DFT results

Formula; Symmetry; Case; Functional; Remark; Result
reaction in water with NH2OH and Sn(OH)3(OSn(OH)3) as reactants and Sn(OH)3(ONH2) and Sn(OH)4 as products; -; 1 M undissociated species in pure water, implicit solvent only; ωB97M-V/SMD//B3LYP-D4; checked against only a few measurements; "Gibbs free energy change for the reaction at 25 °C 6.8 kJ mol⁻¹; electronic reaction energy ΔE 24.9 kJ mol⁻¹"
amorphous multicomponent oxide with In, Ga and Zn cations in a mole ratio of 5:1:6; -; "O atom (bonded to 3 In and 1 Zn; 2.50 Å from the defect) at an O vacancy holding two H (charge 0; as two H on metals; the missing O was bonded to 1 In and 3 Zn; nearest metals Zn at 1.9 Å, Zn at 1.9 Å, In at 2.1 Å, Zn at 2.2 Å and In at 3.6 Å)"; LAK on r²SCAN geometries; "such values missed their lab check; a learned potential made the glass"; ¹⁷O C_Q -2.49 MHz
rutile-based superlattice of TiO2 and GeO2 layered parallel to the (001) plane; -; fully relaxed P21/c cell, repeat of 2 + 1 cation layers, referred to ideal rutile axes, a no longer than b; PBEsol; "the same calculation in r2SCAN+rVV10 missed its lab check; undoped rutile TiO2 comes out much too soft"; "polar soft-mode frequency ωSM along a 124 cm^-1; soft TO mode frequency for E ∥ b 124 cm^-1; soft-mode frequency (E ∥ c) 244 cm^-1; Δε_soft/ε_ion along a 0.23; soft-mode share of the b-axis lattice permittivity 0.18; Δε_soft/ε_ion along c 0.60"
amorphous HfO2 with 6.7 OH per nm²; -; "reaction [C2H5O]* + Hf(OtBu)4 → OtBu* + [C2H5O]Hf(OtBu)3 (Hf(OtBu)4 = tetrakis(tert-butoxo)hafnium) at a full inhibitor layer of ethanol (bound by EtOH + OH* → C2H5O* + H2O; 5.9 per nm²), 1.19 nm² cell"; HSE06-D3(BJ)//r²SCAN+rVV10; "not checked against measurements; crowded by its periodic images; from a constrained structure, not a true saddle; one patch of a glass that a learned potential made; the constraint may raise the top"; ETS − EIS, with the adsorbed state as initial state (IS) 3.16 eV
[Cu(CN)2(H2O)2]- (solvent: water); -; "roughly seesaw, singlet, ligand bound by 2 C; ligand, in any protonation state: cyanide"; ωB97M-V/SMD//B3LYP-D4 with no outer waters; -; Cu-C(ligand) bond order (Wiberg) 0.40
gallium nitride (GaN); -; gallium self-interstitial (Ga_i), μ_tot(q = +2) = 1 μB, μ_tot(q = +1) = 0 μB; HSE06; such values missed their lab check; "reorganisation energy λ for q = +2, starting at the q = +1 equilibrium geometry 0.99 eV; reorganisation energy λ for q = +1, starting at the q = +2 equilibrium geometry 0.93 eV"
amorphous SiO2 with 4.1 OH per 100 Å² of surface; -; "reaction O-[C3H9Si]* + Mo(NMe2)4 → O-Mo(NMe2)3* + [C3H9Si]NMe2 (Mo(NMe2)4 = tetrakis(dimethylamido)molybdenum) at a full inhibitor layer of (dimethylamino)trimethylsilane (bound by SiMe3(NMe2) + H* → SiC3H9* + C2H7N; 2.8 per nm²), less one molecule per cell,, lateral cell area: 1.45 nm²"; HSE06-D3(BJ)//r²SCAN+rVV10; "not checked against measurements; one patch of a glass that a learned potential made; the separated products may be too high; the slab has a lower form"; ΔE, separated reactants → separated products 0.37 eV
amorphous multicomponent oxide with In, Ga and Zn cations in a mole ratio of 2:2:1; -; O atom (bonded to 1 In and 2 Zn at 1.90 to 2.09 Å), defect-free, melt-quenched sample 7; HSE06 on r²SCAN geometries; "such values missed their lab check; a learned potential made the glass"; ¹⁷O C_Q 5.41 MHz
an isolated pair of neutral Al and Nb atoms; -; lowest electronic state found, relative to the separate atoms; scalar-relativistic Hartree-Fock; not checked against measurements; "interatomic potential at 0.5 Å 1066.9 eV; interatomic potential at 0.6 Å 595.4 eV; interatomic potential at 0.7 Å 362.0 eV; interatomic potential at 0.8 Å 237.1 eV; interatomic potential at 0.9 Å 160.7 eV; interatomic potential at 1 Å 108.9 eV"
the reaction CHCHC* + O* → CCHC* + OH* on Rh(111); -; -; harmonic transition-state theory on r²SCAN+rVV10//rev-vdW-DF2; "the same calculation in rev-vdW-DF2 missed its lab check on barriers; the slab's lower magnetic state isn't used"; "common logarithm of the rate constant of the forward reaction in s⁻¹ per site, at 200 °C and unit coverages -2.6; common logarithm of the rate constant of the forward reaction in s⁻¹ per site, at 300 °C and unit coverages 0.2; common logarithm of the rate constant of the forward reaction in s⁻¹ per site, at 400 °C and unit coverages 2.2; log10 of the backward rate constant in site⁻¹ s⁻¹ at 300 °C and unit coverages 3.8"
gaseous ZrCl4(OH2); -; -; PBE0-D3(BJ); -; "minimum Zr-Cl distance from the central atom to a ligand 2.329 angstrom; maximum Zr-Cl distance between the central atom and its ligands 2.365 angstrom; Zr-O internuclear separation (center-ligand) 2.374 angstrom; IAO net atomic charge on the central zirconium atom 1.29 e; Q_Bader of the central Zr 2.43 e"
interstitial H in amorphous In-Ga-Zn oxide (In:Ga:Zn = 1:3:2); -; mean over 4 sites with 2 Zn around the site, Fermi level at the conduction band minimum, against ½H2; HSE06; "a learned potential made the glass; not checked against measurements"; defect formation energy for q = -1, with only the hydride counted at q = -1 0.90 eV
complexed product pair [SiCl2(OH)(CH2CH2CH3)···SiCl(OSiH3)3] from the reaction of SiCl3(CH2CH2CH3) with Si(OH)(OSiH3)3 in the gas phase; -; "singlet; second reactant: a molecular model of a lone silanol; surface modeled: silica"; ωB97X-D3(BJ); -; "S_rel (298 K, 1 bar, separated reactants as zero) -205.2 J/(mol K); total Hirshfeld charge of the reactant 1 fragment 0.10 e"
Si(001)-(2×1), bare except at the reaction site; -; "reaction SiCl3* → SiCl2* + Cl* (decomposition of an adsorbed fragment; the group's Cl moves to a surface Si atom that is two bonds from its site, and its Si atom bonds to a surface Si atom that is two bonds from its site) at the two atoms of one dimer (Si-SiCl3 and Si-Cl), 2.36 nm² slab cell"; r²SCAN+rVV10; "not checked against measurements; a state with two lone dangling bonds may have a lower, spin-polarized form"; energy of reaction -0.65 eV
amorphous InGaZnO4 (cooled at 270 K/ps); -; "In atom (bonded to 5 O; to 6 O without the defect; 3.33 Å from the defect) at an O vacancy holding two H (charge +2; as one H on metal and a hydroxyl; the missing O was bonded to 2 In and 2 Zn; nearest metals Zn at 1.7 Å, Zn at 1.9 Å, In at 2.9 Å, In at 3.4 Å and Ga at 3.5 Å)"; LAK on r²SCAN geometries; "such values missed their lab check, which had only other elements; a learned potential made the glass; includes a lasting rearrangement of the glass"; indium-115 quadrupolar coupling C_Q -305 MHz
Al(C2H5)2Cl(ads) → Al(C2H5)2(ads) + Cl(ads) on Al-terminated Al3Ta(110); -; -; r²SCAN+rVV10//rev-vdW-DF2; this method puts whole depositions too far uphill; reaction energy E_rxn, non-interacting separate adsorbates 0.58 eV
polar orthorhombic (Pca21) ZrO2 with Ta on 12.5% of the cation sites and N on 6.25% of the anion sites; -; stress-free, one quasi-random Zr28Ta4O60N4 cell, uniform polarization reversal through the tetragonal structure; PBEsol; not checked against measurements; "switching barrier Eb 48.6 meV per formula unit; energy offset of the reversed-polarization state from the starting state, without dopant migration 0.9 meV per formula unit; Ps along c (ΔP/2) 55.0 μC/cm²"
α-SnO; P4/nmm; interstitial H next to interstitial H, charge +2; r2SCAN; such values missed their lab check; "initial-state ΔBE(O 1s) vs. defect-free crystal (single atom at r = 3.6 Å from defect center) 0.34 eV; initial-state ΔBE(O 1s) vs. defect-free crystal (single atom at r = 4.0 Å from defect center) 0.61 eV; initial-state ΔBE(O 1s) vs. defect-free crystal (single atom at r = 6.2 Å from defect center) 0.50 eV"
cluster of 5 Ir atoms on a WSe2 monolayer; -; no reaction with the surface; r²SCAN+rVV10; this method missed its lab check; energy of the heaped or upright form less the flat-lying form -1.75 eV
gas-phase reaction As(NiPr2)3 → AsH(NiPr2)2 + iPrN=CMe2; -; -; PBE0-D3(BJ); not checked against measurements; "molar enthalpy of reaction, Δ_rH_m, at 298 K 55.6 kJ mol⁻¹; reaction entropy ΔSr (298 K, 1 bar) 242 J/(mol K)"
OH on clean Ta(110); -; coverage 0.81 per nm², reacted: split into O (on Ta) and H (on Ta), 1 O-H bond opened; r²SCAN+rVV10; "this method missed its lab check; other products may be lower"; reactive adsorption energy from the gas (negative if exothermic) -6.95 eV
NO⁻ formation from gaseous Co(CO)2(NO)(N2) by electron-induced ion-pair dissociation, leaving Co(CO)2(N2)⁺; -; -; PBE0-D3(BJ)//ωB97X-D3(BJ); not checked against measurements; Eth (thermochemical, 0 K) 8.49 eV
amorphous Al2O3 with 7.2 OH per nm²; -; "reaction Mo(CO)6 → Mo(CO)5* + CO at a full inhibitor layer of ethanethiol (bound by EtSH + OH* → C2H5S* + H2O; 4.5 per nm²), 1.11 nm² cell"; rev-vdW-DF2//r²SCAN+rVV10; "not checked against measurements; one patch of a glass that a learned potential made; the slab has a lower form"; "final-state energy with products adsorbed, relative to reactants at infinite separation 2.16 eV; ΔE, separated reactants → separated products 2.07 eV"
CH3 transfer from adsorbed Si(CH3)(OC(CF3)(CHC(CF3)(O))) to the Ru(0001) surface leaving adsorbed SiOC(CF3)(CHC(CF3)(O)); -; -; rev-vdW-DF2; this method missed its lab check; intrinsic activation energy of the surface step, from the adsorbed reactant 1.08 eV